First-principles data

| Crystal | Case | Functional | Remark | Result |
|---|---|---|---|---|
| low-density a-InGaZnO4 (ρ = 4.75 g/cm³) | O atom (bonded to 1 In, 1 Ga and 1 Zn; 3.74 Å from the defect) at an O vacancy holding one H (charge -1; as H on metal; the missing O was bonded to 1 In and 2 Ga; nearest metals Ga at 1.6 Å, Ga at 1.8 Å, In at 2.3 Å, Zn at 3.2 Å and Zn at 3.2 Å) | HSE06 on r2SCAN geometries | such values missed their lab check; a learned potential made the glass; metals trap two of the electrons, and in HSE06 such forms are almost never as stable as charge +1 | quadrupole coupling C_Q of ¹⁷O 4.90 MHz |
| amorphous In-Ga-Zn oxide (In:Ga:Zn = 4:2:3) | O atom (bonded to 2 In and 2 Zn; 3.76 Å from the defect) at an O vacancy holding two H (charge +2; as one H on metal and a hydroxyl; the missing O was bonded to 3 In and 1 Zn; nearest metals In at 2.0 Å, Zn at 2.1 Å, In at 2.3 Å, In at 2.7 Å and Ga at 3.1 Å) | LAK on r2SCAN geometries | such values missed their lab check; a learned potential made the glass | quadrupole coupling C_Q of ¹⁷O -2.69 MHz |
| amorphous In-Ga-Zn-O (In:Ga:Zn = 3:1:2) | O atom (bonded to 3 In and 1 Zn at 2.10 to 2.21 Å), defect-free, quenched sample 6 | DFT (r2SCAN) | such values missed their lab check; a learned potential made the glass | quadrupole coupling C_Q of ¹⁷O -2.20 MHz; field-gradient asymmetry η 0.88 |
| amorphous In-Ga-Zn-O (In:Ga:Zn = 1:1:2) | O atom (bonded to 1 In, 2 Ga and 1 Zn at 1.89 to 2.20 Å), defect-free, quenched sample 4 | r2SCAN with semicore states | such values missed their lab check; a learned potential made the glass | quadrupole coupling C_Q of ¹⁷O -2.47 MHz |
| amorphous Ga2O3 | O atom (bonded to 3 Ga; 3.27 Å from the defect) at an O vacancy (charge 0; the missing O was bonded to 3 Ga; nearest metals Ga at 1.5 Å, Ga at 1.6 Å, Ga at 2.2 Å, Ga at 3.4 Å and Ga at 3.5 Å) | LAK on r2SCAN geometries | such values missed their lab check; a learned potential made the glass | quadrupole coupling C_Q of ¹⁷O 4.50 MHz |
| amorphous In-Ga-Zn oxide (In:Ga:Zn = 2:1:1) | O atom (bonded to 3 In and 1 Zn at 1.97 to 2.37 Å), defect-free, quenched sample 3 | r2SCAN with semicore states | such values missed their lab check; a learned potential made the glass | quadrupole coupling C_Q of ¹⁷O 2.42 MHz |
| amorphous In-Ga-Zn-O (In:Ga:Zn = 2:2:1) | O atom (bonded to 2 In and 1 Ga at 1.79 to 2.21 Å), defect-free, quenched sample 5 | HSE06 on r2SCAN geometries | such values missed their lab check; a learned potential made the glass | quadrupole coupling C_Q of ¹⁷O 4.19 MHz |
| amorphous In-Zn oxide (In:Zn = 1:3) | O atom (bonded to 4 Zn; to 5 Zn without the defect; 1.77 Å from the defect) at an O vacancy holding two H (charge +2; as one H on metal and a hydroxyl; the missing O was bonded to 2 In and 2 Zn; nearest metals Zn at 1.8 Å, Zn at 2.3 Å, In at 2.5 Å, In at 2.6 Å and Zn at 2.8 Å) | HSE06 on r2SCAN geometries | such values missed their lab check; a learned potential made the glass | quadrupole coupling C_Q of ¹⁷O -3.38 MHz |
| amorphous In-Ga-O with In:Ga = 3:1 | O atom (bonded to 3 In at 2.06 to 2.13 Å), defect-free, quenched sample 2 | HSE06 on r2SCAN geometries | such values missed their lab check; a learned potential made the glass | quadrupole coupling C_Q of ¹⁷O 3.41 MHz |
| amorphous In-Ga-Zn-O (In:Ga:Zn = 10:1:1) | O atom (bonded to 3 In and 1 Zn at 2.07 to 2.34 Å), defect-free, quenched sample 3 | DFT (r2SCAN) | such values missed their lab check; a learned potential made the glass; the sign means little, as η is near 1 | quadrupole coupling C_Q of ¹⁷O -1.49 MHz; field-gradient asymmetry η 0.95 |